Computed values

Formula, Case, Functional, Result
gaseous SnMe(NMe2)2⁻, "singlet, anion of: bis(dimethylamido)(methyl)tin", ωB97X-D3(BJ), zero-point vibrational energy (ZPVE) 5.347 eV
gaseous SiF2BrI⁻, "doublet, anion of: bromodifluoroiodosilane", ωB97X-D3(BJ), zero-point vibrational energy (ZPVE) 0.190 eV; smallest harmonic wavenumber 78 cm-1; highest harmonic frequency 844 cm-1